Calculated properties

LAK on r2SCAN geometries predicts that crystalline Si3Ge (P-4m2) with 1.9×10²⁰ cm⁻³ of Ga impurities at 0.521% Si-site occupancy (ordered alloy, charge-neutral dopants repeated periodically, Si_2Ge_2-coordinated site, cell at the pristine-host r2SCAN lattice, site symmetry mm2 (C2v), spin-orbit omitted) (remark: not checked against measurements; another form is close in energy, and other methods may prefer it) has an energy of the electron valley a fraction 0.33 from Γ toward Z, referenced to the CBM, undoped host of 0.156 eV and a variation with doping of Ec − E_CBM for the valley at 0.33 of the way from Γ to Z of 0.001 eV.

LAK on r2SCAN geometries predicts that Pb-doped Si3Ge (P-4m2, 1.5×10²¹ cm⁻³, 4.17% of Si sites substituted) (ordered alloy, charge-neutral dopants repeated periodically, Si_2Ge_2-coordinated site, cell at the pristine-host r2SCAN lattice, site symmetry mm2 (C2v), spin-orbit omitted) (remark: not checked against measurements; another form is close in energy, and other methods may prefer it) has an energy of the electron valley a fraction 0.33 from Γ toward Z, referenced to the CBM, undoped host of 0.156 eV and a variation with doping of Ec − E_CBM for the valley at 0.33 of the way from Γ to Z of -0.020 eV.